DFT results

Formula; Symmetry; Theory; Formation energy [eV per atom]
cubic Cd2LiGe; #216; DFT (r2SCAN); -0.02
tetragonal Sn2Mg2ScLi; #115; DFT (r2SCAN); -0.41
orthorhombic SnK2O3; #62; DFT (r2SCAN); -1.78
tetragonal Co2Mn2C; #123; DFT (PBE); 0.07